Computed values

Crystal  Symmetry  Case  Functional  EA [eV]  experimental value
LaP3O9  C2221  (110) surface, ending in LaO over 2 O, from the bulk band edges  HSE06  0.2  -
BaCa<sub>2</sub>(CO<sub>3</sub>)<sub>2</sub>F<sub>2</sub> (100) surface  Cmcm  outermost layer CaO, subsurface 2 O, from the bulk band edges  r2SCAN  0.1  -
low cristobalite (SiO<sub>2</sub>)  -  (101) facet, outermost layer O, subsurface SiO, from the bulk band edges  HSE06  1.1  SiO2 (amorphous): electron affinity 0.9 eV (300 K, approximate)
Ba2Sn3O8  C2/m  (110) surface, ending in O over O and Ba, from the bulk band edges  r2SCAN  2.5  -
CuMgZnF<sub>6</sub> (001) surface  P4<sub>2</sub>nm  outermost layer ZnF<sub>2</sub>, subsurface MgF<sub>2</sub>, from the bulk band edges  HSE06  3.6  -
La2CF2  P-3m1  (01-11) surface, ending in F over La, from the bulk band edges  r2SCAN  2.1  -
wolframite-type GaTaO<sub>4</sub> (010) surface  P2/c  outermost layer 2 O, subsurface Ga, from the bulk band edges  HSE06  3.3  -
C<sub>10</sub>H<sub>8</sub>Cl<sub>2</sub>N<sub>2</sub>OPb (101) surface  C2  outermost layer H, subsurface H and HCl, from the bulk band edges  r2SCAN+rVV10  3.4  -
La<sub>2</sub>Zn<sub>2</sub>O<sub>5</sub> (100) surface  Pnma  outermost layer 2 O, subsurface O, from the bulk band edges  HSE06  1.8  -
Ba<sub>8</sub>HfTi<sub>7</sub>O<sub>24</sub> (100) surface  I4mm  outermost layer Ba<sub>8</sub>O<sub>8</sub>, subsurface HfTi<sub>7</sub>O<sub>16</sub>, from the bulk band edges  r2SCAN  0.8  -
Na<sub>2</sub>Zn<sub>2</sub>O<sub>3</sub> (010) surface  P2<sub>1</sub>/c  outermost layer Na, subsurface Zn, from the bulk band edges  r2SCAN  2.4  -
Gd2IrO6  P212121  (120) surface, ending in half a plane of O over half a plane of O, O, IrO, O, Gd2IrO7 and Gd, from the bulk band edges  r2SCAN  5.2  -